HSE06 gives bct Sn in I4/mmm a density of states N(E) averaged over approximately E$_F$ ± 0.4 eV of 0.471 states/eV per atom.
GGA-PBEsol gives HfPdNiGa in F$\bar{4}$3m a density of states N(E) averaged over approximately E$_F$ ± 0.4 eV of 0.594 states/eV per atom.
r²SCAN gives ZnSnTe2 in R-3m (2 + 2 superlattice) a density of states N(E) averaged over approximately E$_F$ ± 0.4 eV of 0.204 states/eV per atom.
HISS predicts that a nanosheet of PbZnSeTe (bilayer, one layer rotated by 180°, Se directly above Zn) (remark: doubtful) has an ionisation energy of 6.03 eV.